First-principles data

We ran r2SCAN meta-GGA on La3Pd3AsP2 (P63/mmc) and found that its density is 7.46 g/cm³, its energy above competing phases is 6 meV/atom, its cohesive energy is 5.17 eV/atom and its states at Fermi level is 0.15 per eV per atom.
When Cs7Fe3O8 (P1) is calculated with r2SCAN+rVV10, the density is 4.98 g/cm³, the energy above competing phases is 50 meV/atom and the cohesive energy is 4.00 eV/atom.
We ran r2SCAN+rVV10 on BaSrOI2 (Ima2) and found that its density is 4.93 g/cm³ and its energy above competing phases is 27 meV/atom.
When Fe5O12V3 (C2) is calculated with r2SCAN+U, the density is 4.74 g/cm³.
We ran r2SCAN+U on Ca3FeO4 (R-3m) and found that its density is 3.92 g/cm³ and its energy above competing phases is 32 meV/atom.
We ran r2SCAN meta-GGA on GaGeMo (Fdd2) and found that its density is 8.76 g/cm³, its energy above competing phases is 28 meV/atom, its cohesive energy is 4.25 eV/atom and its states at Fermi level is 0.59 per eV per atom.
We ran r2SCAN+U+rVV10 on CsFeO2 (Pnma) and found that its density is 4.94 g/cm³.
When AlPd8 (I4/mmm) is calculated with DFT (PBE), the density is 10.74 g/cm³, the cohesive energy is 3.98 eV/atom and the states at Fermi level is 1.27 per eV per atom.
When Cl2ITi (C2/m) is calculated with r2SCAN+U+rVV10, the density is 3.58 g/cm³ and the energy above competing phases is 1 meV/atom.
We ran DFT (PBE) on CuSbSc (P6_3mc) and found that its density is 6.62 g/cm³, its energy above competing phases is 102 meV/atom, its cohesive energy is 3.98 eV/atom and its states at Fermi level is 0.53 per eV per atom.
When CsNiO2 (Cmce) is calculated with r2SCAN+U, the density is 4.53 g/cm³ and the energy above competing phases is 50 meV/atom.
As measured, MgSiO3 (enstatite (orthopyroxene), Pbca) has a density of 3204 kg/m³ (290 K). When magnesium metasilicate (Pm-3m) is calculated with r2SCAN meta-GGA, the density is 3.93 g/cm³.